Simulation summary

r2SCAN meta-GGA gives a Zn atom (neighbours O at 1.94, 2.00, 2.06 and 2.20 Å; nearest metal Zn at 3.11 Å; 2.09 Å from the defect) at an O vacancy (charge +1; the missing O was bonded to 2 In and 2 Zn; nearest metals Zn at 1.8 Å, In at 2.0 Å, Zn at 2.1 Å, In at 2.4 Å and Ga at 3.4 Å) in amorphous InGaZnO₄ generated with a cooling rate of 270 K/ps (remark: a learned potential made the glass; it may ionize in a larger cell; this form is never the stable one in HSE06) a Ns↑ − Ns↓ in the atom's PAW sphere of 0.014 electrons, a p-projected spin density integrated over the atomic PAW sphere of 0.008 electrons and a d spin density integrated over the atom's PAW sphere of 0.006 electrons.